r2SCAN run on Zr₃NiAl₂N (Fd3̄m), temperature: 300 finished: proportion of heat-carrying phonon scattering due to four-phonon interactions in an r2SCAN BTE calculation at 300 K = 2.4 %, thermal-conductivity-weighted median phonon mean free path at 300 K from r2SCAN BTE calculations = 74.8 nm
PBEsol run on YSc₂P₂S (Immm), (130) surface plane finished: specific surface energy = 0.81 J m-2
r2SCAN run on Ca₄In₂Te₅ (R3̄m) finished: mean atomic volume = 32.5 Å³/atom
r2SCAN run on garnet-type Li₃Lu₃Te₂O₁₂ finished: rigidity modulus = 81 GPa, elastic modulus (E) = 204 GPa
r²SCAN+U run on Y₄Cr₂NbSbO₁₄ (C2) finished: formation enthalpy = -3.18 eV/atom
HSE06 run on cubic ZnIn2S4 (Fd-3m) finished: hole Fermi surface complexity factor (HSE06) = 15.4, minimum effective mass of holes over all directions at the HSE06 level = 1.53 mₑ, mh* in the heaviest direction (HSE06) = 1.53 mₑ, minimum vertical separation between the two highest valence bands near the VBM (HSE06) = 0.00 eV, assured p-type complexity factor at the HSE06 level = 15.4, assured hole density-of-states effective mass (HSE06) = 9.44 mₑ
linear response in r²SCAN run on SrCu₂Si₂ (I4/mmm) finished: electron-phonon coupling constant λ = 0.30
r²SCAN+U run on HgNiMn2O6 (C2/m) finished: calculated band gap = 1.33 eV
r²SCAN+rVV10 run on Na₂AgBi (Cmcm), temperature: 300 finished: highest principal lattice thermal conductivity (LTC) at 300 K from an r2SCAN phonon BTE calculation = 1.56 W/m·K, isotope-pure κph at T = 300 K, averaged over directions (BTE, r2SCAN) = 1.18 W/m·K, proportion of heat-carrying phonon scattering due to four-phonon interactions in an r2SCAN BTE calculation at 300 K = 14.6 %, thermal-conductivity-weighted median phonon mean free path at 300 K from r2SCAN BTE calculations = 24.1 nm, lattice thermal conductivity along the a axis at 300 K from the Boltzmann transport equation with r2SCAN = 0.97 W/m·K, κL along b at 300 K (r2SCAN, phonon BTE) = 1.01 W/m·K
TASK run on Ca₉Zr₅Sn₄N₁₈ (C2/m) finished: calculated TASK lowest direct band gap minus fundamental band gap = 0.07 eV
r2SCAN run on SrAg₄Au (P6̄m2) finished: √⟨v_F²⟩ = 9.52 10⁵ m/s, plasma energy along the a direction = 5.31 eV, intraband plasma frequency for b-axis polarisation = 5.31 eV, c-axis plasma energy ħω_p = 7.77 eV
r2SCAN run on Cu₂AuVSe₄ (P4̄2c) finished: crystallographic density Dx = 6.13 g/cm3, decomposition energy (negative if stable) = 34 meV/atom, cohesive energy per atom = 3.73 eV/atom